We ran r2SCAN+rVV10 on Cu (111)/scheelite-structured SrMoO4 (001) and found that its film–substrate separation is 2.15 Å.
When Fe (110)/ZrO2 (110) (polar orthorhombic hafnia type) is calculated with r2SCAN+rVV10, the film–substrate separation is 1.78 Å.
When Cu (001)/rutile-structured SnO2 (110) is calculated with r2SCAN+rVV10, the film–substrate separation is 1.48 Å.
When Ir(001) on BaO-ended BaSnO3(001) (cubic perovskite structure) is calculated with r2SCAN+rVV10 (remark: the interface didn't stay intact), the film–substrate separation is 2.03 Å.
When Nb(110) on Sr2TiO4(001) (K2NiF4 structure) is calculated with r2SCAN+rVV10, the film–substrate separation is 2.39 Å.
When Sn (100)/zircon-structured HfSiO4 (100) is calculated with r2SCAN+rVV10, the film–substrate separation is 2.18 Å.
We ran r2SCAN+rVV10 on Ni(001) on Ta3N5(110) (pseudobrookite structure) and found that its film–substrate separation is 1.50 Å.
We ran r2SCAN+rVV10 on CoAl(110) on ZrO2(001) (tetragonal zirconia structure) and found that its film–substrate separation is 1.62 Å.
When Al3Sc (111)/N-terminated TaN (10−12) (tungsten carbide type) is calculated with r2SCAN+rVV10, the film–substrate separation is 1.24 Å.
We ran r2SCAN+rVV10 on Sc (0001)/fluorite-structured CoSi2 (111) and found that its film–substrate separation is 1.70 Å.
When Pd (001)/bismite-structured Bi2O3 (−101) is calculated with r2SCAN+rVV10, the film–substrate separation is 2.15 Å.
When Au (001)/rhenium trioxide-structured ReO3 (110) is calculated with r2SCAN+rVV10, the film–substrate separation is 2.16 Å.
We ran r2SCAN+rVV10 on Pt (001)/zinc blende-structured BAs (110) and found that its film–substrate separation is 1.70 Å.
We ran r2SCAN+rVV10 on CoAl (110)/rutile-structured IrO2 (110) and found that its film–substrate separation is 1.20 Å.
We ran r2SCAN+rVV10 on Cr (110)/scheelite-structured CaMoO4 (001) and found that its film–substrate separation is 1.42 Å.
We ran r2SCAN+rVV10 on Y (0001)/rutile-structured SnO2 (100) (remark: the interface didn't stay intact) and found that its film–substrate separation is -0.80 Å.
We ran r2SCAN+rVV10 on Ti(0001) on NbO(110) (niobium monoxide structure) and found that its film–substrate separation is 1.50 Å.
When Ir (111)/Ta-terminated 211 MAX-structured Ta2AlC (0001) is calculated with r2SCAN+rVV10, the film–substrate separation is 2.27 Å.
When Ag (001)/β-NaFeO2-structured MgSiN2 (010) is calculated with r2SCAN+rVV10, the film–substrate separation is 2.09 Å.
When NiAl (110)/cubic perovskite-structured KTaO3 (110) is calculated with r2SCAN+rVV10, the film–substrate separation is 1.90 Å.
We ran r2SCAN+rVV10 on CuAu(101) on PbF2(111) (fluorite structure) and found that its film–substrate separation is 1.98 Å.
When In (101)/lithium niobate-structured LiTaO3 (10−10) is calculated with r2SCAN+rVV10, the film–substrate separation is 2.11 Å.
We ran r2SCAN+rVV10 on Tl (0001)/cuprite-structured Cu2O (111) and found that its film–substrate separation is 1.95 Å.
When Bi (0001)/Sn-terminated orthorhombic perovskite-structured CaSnO3 (010) is calculated with r2SCAN+rVV10, the film–substrate separation is 2.30 Å.